Computed values

compound & space group & case & theory & height of H above the film's highest atom [Å] & shortest distance from adsorbed H to Co [Å] & shortest distance from adsorbed H to Si [Å] \\
\hline
cubic Co1 Si2 & Fm$\bar{3}$m & unsupported (111) film with a thickness of 1.23 nm, made, atomic layers: 12, termination: Si on Co (both surfaces), as-cut outer layer spacing: 0.77 Å, adsorbate: H (ordered, top surface), coverage: 8.2 atoms/nm² & r2SCAN & 0.94 & 1.59 & 1.71 \\